{"formula": "Sr3Zn3Al", "sg": "P-1", "case": "neutral Zn vacancy (next to 1 Al and 1 Zn), 28-atom cell, from the pure elements", "xc": "rev-vdW-DF2", "remark": "doubtful: it includes the strain energy of another functional's geometry", "formation energy [eV]": 0.84}
{"formula": "FrK2CrO4", "sg": "I-42m", "case": "neutral chromium monovacancy, supercell size: 32 atoms, reference: pure elements", "xc": "r2SCAN meta-GGA", "formation energy [eV]": 11.56}
{"formula": "Na2HOBr", "sg": "P21/m", "case": "neutral lithium interstitial, supercell size: 30 atoms, reference: pure elements", "xc": "r2SCAN meta-GGA", "formation energy [eV]": 1.55}
{"formula": "Cd3Hg3SeTe5", "sg": "P1", "case": "neutral Cd vacancy (site 3 of 3), 24-atom cell, from the pure elements", "xc": "r2SCAN meta-GGA", "formation energy [eV]": 2.56}
{"formula": "AuCu7Sn8", "sg": "P-3m1", "case": "neutral tin monovacancy (site 3 of 4), supercell size: 48 atoms, reference: pure elements", "xc": "TM", "remark": "doubtful: it includes the strain energy of another functional's geometry", "formation energy [eV]": 2.32}
{"formula": "SrVP2O8", "sg": "C2/m", "case": "neutral strontium monovacancy, supercell size: 48 atoms, reference: pure elements", "xc": "DFT (PBEsol)", "formation energy [eV]": 7.45}
{"formula": "CdZn7Te8", "sg": "P3m1", "case": "neutral tellurium monovacancy (site 4 of 8), supercell size: 48 atoms, reference: pure elements", "xc": "r2SCAN meta-GGA", "formation energy [eV]": 2.11}
{"formula": "Si5C", "sg": "P2/m", "case": "neutral silicon interstitial, 24-atom cell, C-rich growth conditions", "xc": "DFT (PBEsol)", "formation energy [eV]": 1.29}
{"formula": "Au7Ag2", "sg": "P-31m", "case": "neutral silver monovacancy, 27-atom cell, Au-rich growth conditions", "xc": "HSE06 hybrid DFT", "remark": "doubtful: it includes the strain energy of another functional's geometry", "formation energy [eV]": 0.66}
{"formula": "Zr8CN7", "sg": "P4/mmm", "case": "neutral zirconium monovacancy (site 2 of 4), supercell size: 32 atoms, reference: pure elements", "xc": "HSE06 hybrid DFT", "remark": "doubtful: it includes the strain energy of another functional's geometry", "formation energy [eV]": 4.54}
{"formula": "ZrSn3SSe7", "sg": "P1", "case": "neutral antisite selenium on the tin sublattice (site 1 of 3), supercell size: 24 atoms, reference: pure elements", "xc": "PET-OMat-S+D3(BJ) (machine-learned potential)", "formation energy [eV]": 1.59}
{"formula": "Ge3SiC4", "sg": "Pm", "case": "neutral carbon monovacancy (site 1 of 4), supercell size: 32 atoms, reference: pure elements", "xc": "HSE06 hybrid DFT", "remark": "doubtful: it includes the strain energy of another functional's geometry", "formation energy [eV]": -0.95}
{"formula": "TiTa2Mo5", "sg": "I4/mmm", "case": "neutral antisite titanium on the molybdenum sublattice (next to 8 Mo), supercell size: 32 atoms, reference: pure elements", "xc": "PET-OMat-S (machine-learned potential)", "formation energy [eV]": 0.01}
{"formula": "InGaAl2N4", "sg": "P-42c", "case": "neutral Al vacancy (site 1 of 2), 32-atom cell, from the pure elements", "xc": "r2SCAN meta-GGA", "formation energy [eV]": 9.35}
{"formula": "CdHg3ZnS5", "sg": "Cm", "case": "neutral mercury monovacancy (site 3 of 3), supercell size: 30 atoms, reference: pure elements", "xc": "DFT (PBEsol)", "formation energy [eV]": 2.47}
{"formula": "CsYbCoS3", "sg": "Cmcm", "case": "neutral sulfur monovacancy (next to 2 Co), supercell size: 36 atoms, reference: pure elements", "xc": "r2SCAN meta-GGA", "remark": "doubtful: it includes the strain energy of another functional's geometry", "formation energy [eV]": 1.44}
{"formula": "Y2InAlN4", "sg": "Pm", "case": "neutral indium monovacancy, supercell size: 32 atoms, reference: pure elements", "xc": "vdW-DF", "remark": "doubtful: it includes the strain energy of another functional's geometry", "formation energy [eV]": 4.53}
{"formula": "RuCu3Al8", "sg": "Pm-3m", "case": "neutral antisite ruthenium on the aluminum sublattice, supercell size: 24 atoms, reference: pure elements", "xc": "HSE06 hybrid DFT", "remark": "doubtful: it includes the strain energy of another functional's geometry", "formation energy [eV]": 1.07}
{"formula": "Ti4SnSiN2", "sg": "P-6m2", "case": "neutral antisite silicon on the tin sublattice, supercell size: 32 atoms, reference: pure elements", "xc": "r2SCAN+SOC", "formation energy [eV]": -0.37}
{"formula": "TaIr", "sg": "P4/mmm", "case": "neutral antisite tantalum on the iridium sublattice, 32-atom cell, Ta-rich growth conditions", "xc": "HSE06 hybrid DFT", "remark": "doubtful: it includes the strain energy of another functional's geometry", "formation energy [eV]": 0.18}
{"formula": "Ga8P7As", "sg": "Fmm2", "case": "neutral phosphorus monovacancy (site 2 of 3), supercell size: 32 atoms, reference: pure elements", "xc": "DFT-LDA", "remark": "doubtful: it includes the strain energy of another functional's geometry", "formation energy [eV]": 3.63}
{"formula": "PbCdZn6Se8", "sg": "P-42m", "case": "neutral Li interstitial, 32-atom cell, from the pure elements", "xc": "DFT (PBEsol)", "formation energy [eV]": -0.02}
{"formula": "LaScAl4", "sg": "C2/m", "case": "neutral Sc vacancy, 36-atom cell, from the pure elements", "xc": "DFT-LDA", "remark": "doubtful: it includes the strain energy of another functional's geometry", "formation energy [eV]": 1.63}
{"formula": "SnGeSi4", "sg": "I-4m2", "case": "neutral antisite germanium on the silicon sublattice (next to 2 Ge and 2 Si), supercell size: 30 atoms, reference: pure elements", "xc": "DFT-LDA", "remark": "doubtful: it includes the strain energy of another functional's geometry", "formation energy [eV]": -0.07}